Computed values

Compound	Symmetry	Theory	Atomic volume [Å^3/atom]
NaTaF6 (sodium hexafluorotantalate)	No. 225	DFT-r2SCAN	18.2